Calculated properties

compound & theory & remark & length of the breaking Ti-I bond in the transition state [Å] & absolute value of the transition-state imaginary frequency, frozen slab [cm^-1] & net adsorbate charge at the transition state from Bader analysis [e] \\
\hline
the reaction TiI4* + Si* → TiI3* + SiI* on Si/Ti-terminated C54-TiSi2(131) (axes a < b < c) & rev-vdW-DF2 & a lower path, on which other bonds change too, may exist & 5.41 & 21 & -0.82 \\